4-atom Mg cluster on bare C54-TiSi₂(001), most favorable adsorption geometry found, cluster unreacted with the surface; RPBE (remark: the same calculation in r2SCAN+rVV10 missed its lab check; rests on an intact structure that is metastable against reacting with the surface; the thin slab distorts; the surface is metastable, as it has a lower form); binding energy per atom relative to isolated adatoms (positive = bound) 0.45 eV; adatom detachment energy (one atom, final state an isolated adatom) 0.57 eV; E/atom above the bulk metal 0.19 eV; cohesive energy per atom of the adsorbed cluster, including its bonding to the surface, vs. free atoms (positive = bound) 1.14 eV; energy cost of dividing into two surface-bound clusters with 2 and 2 atoms 0.90 eV
5-atom Bi nanocluster on a bare rutile TiO₂(110) support, most favorable adsorption geometry found, cluster unreacted with the surface; rev-vdW-DF2 (remark: the same calculation in r2SCAN+rVV10 missed its lab check; depends on the slab's thickness); binding energy per atom relative to isolated adatoms (positive = bound) 1.42 eV; adatom detachment energy (one atom, final state an isolated adatom) 1.70 eV; cohesive energy per atom of the adsorbed cluster, including its bonding to the surface, vs. free atoms (positive = bound) 2.53 eV; energy cost of dividing into two surface-bound clusters with 3 and 2 atoms 1.66 eV
Bi_5 on fully CH₃-terminated Si(111) (one CH₃ on each top Si atom), most favorable adsorption geometry found, cluster unreacted with the surface; r2SCAN+rVV10 (remark: this method missed its lab check); binding energy per atom relative to isolated adatoms (positive = bound) 1.79 eV; adatom detachment energy (one atom, final state an isolated adatom) 1.28 eV; cohesive energy per atom of the adsorbed cluster, including its bonding to the surface, vs. free atoms (positive = bound) 1.95 eV; energy cost of dividing into two surface-bound clusters with 3 and 2 atoms 2.41 eV
6-atom Mg nucleus on a Ru(0001) substrate, most favorable adsorption geometry found, cluster unreacted with the surface; RPBE (remark: the same calculation in r2SCAN+rVV10 missed its lab check); binding energy per atom relative to isolated adatoms (positive = bound) -0.06 eV; adatom detachment energy (one atom, final state an isolated adatom) -0.05 eV; E/atom above the bulk metal -0.58 eV; cohesive energy per atom of the adsorbed cluster, including its bonding to the surface, vs. free atoms (positive = bound) 1.91 eV; energy cost of dividing into two surface-bound clusters with 4 and 2 atoms -0.04 eV; energy cost of dividing into two surface-bound clusters with 3 and 3 atoms -0.07 eV
monolayer MoTe₂ with an adsorbed In_6 cluster, most favorable adsorption geometry found, cluster unreacted with the surface; rev-vdW-DF2 (remark: the same calculation in r2SCAN+rVV10 missed its lab check); binding energy per atom relative to isolated adatoms (positive = bound) 0.58 eV; adatom detachment energy (one atom, final state an isolated adatom) 0.86 eV; cohesive energy per atom of the adsorbed cluster, including its bonding to the surface, vs. free atoms (positive = bound) 1.76 eV; energy cost of dividing into two surface-bound clusters with 4 and 2 atoms 1.05 eV; energy cost of dividing into two surface-bound clusters with 3 and 3 atoms 1.59 eV
a 4-atom Bi cluster on bare ZrN(100), lowest form found, unreacted with the surface; RPBE (remark: the same calculation in r2SCAN+rVV10 missed its lab check); binding energy per atom relative to isolated adatoms (positive = bound) 0.22 eV; cohesive energy per atom of the adsorbed cluster, including its bonding to the surface, vs. free atoms (positive = bound) 2.41 eV; energy cost of dividing into two surface-bound clusters with 2 and 2 atoms 0.94 eV
6-atom Bi nucleus on a Pt(111) substrate, most favorable adsorption geometry found, cluster unreacted with the surface; RPBE (remark: the same calculation in r2SCAN+rVV10 missed its lab check; a larger cell may hold a lower, longer shape); binding energy per atom relative to isolated adatoms (positive = bound) -0.58 eV; adatom detachment energy (one atom, final state an isolated adatom) -1.15 eV; cohesive energy per atom of the adsorbed cluster, including its bonding to the surface, vs. free atoms (positive = bound) 3.26 eV; energy cost of dividing into two surface-bound clusters with 4 and 2 atoms -1.63 eV; energy cost of dividing into two surface-bound clusters with 3 and 3 atoms -1.48 eV
Nb_4 on β-Si₃N₄(101̄0) (4.5 NH₂ nm⁻² and 4.5 NH nm⁻²), most favorable adsorption geometry found, cluster unreacted with the surface; r2SCAN+rVV10 (remark: this method missed its lab check; rests on an intact structure that is metastable against reacting with the surface); binding energy per atom relative to isolated adatoms (positive = bound) 2.07 eV; E/atom above the bulk metal 2.95 eV; cohesive energy per atom of the adsorbed cluster, including its bonding to the surface, vs. free atoms (positive = bound) 3.81 eV; energy cost of dividing into two surface-bound clusters with 2 and 2 atoms 3.32 eV